Calculated properties

Calculations on CF3 on O-precovered Ru(0001) (quarter monolayer, hcp hollows, 2×2 periodicity) (coverage 0.99 per nm², intact) with r2SCAN+rVV10 yield a net Bader charge on the adsorbate of -0.45 e, a work function change on adsorption of 0.47 eV and a magnitude of the adsorbate's Hirshfeld spin moment of 0.00 μB.
Calculations on CH2CNCH on the (111) surface of iridium with rev-vdW-DF2 yield a net Bader charge on the adsorbate of -0.30 e, a work function change on adsorption (one adsorbate per 1.03 nm²) of -0.20 eV and a highest harmonic wavenumber of the adsorbate of 3011 cm-1.
With rev-vdW-DF2, we obtain for NH3 on Mo(110) with 8.0 preadsorbed O atoms per nm² (1.12 nm² cell) a net Bader charge on the adsorbate of 0.14 e, a work function change on adsorption of -0.82 eV and a highest harmonic wavenumber of the adsorbate of 3449 cm-1.
With r2SCAN+rVV10, we obtain for pyridine adsorbed on α-cristobalite SiO2(101) with 2.4 OSiMe3 and 2.4 OH per nm² (coverage 0.61 per nm², intact) (remark: one of several forms of this termination) a net Bader charge on the adsorbate of 0.07 e and a vacuum level shift on adsorption of -0.54 eV.
With rev-vdW-DF2, we obtain for CHOH on the (111) surface of rhodium a net Bader charge on the adsorbate of -0.07 e, a work function change on adsorption (one adsorbate per 1.01 nm²) of -0.04 eV and a highest harmonic wavenumber of the adsorbate of 3331 cm-1.